Simulation summary

r²SCAN run on Ta4N5 [I4/m, No. 87], O diffusing interstitially, at the highest saddle for diffusion in three dimensions, O next to 3 Ta and 4 N, host N displaced off the lattice sites finished: closest O-Ta contact = 1.90 Å, closest O-N contact = 2.22 Å, off-center displacement of O from the vacancy at the nearest ideal N site = 1.36 Å, O hop length = 1.95 Å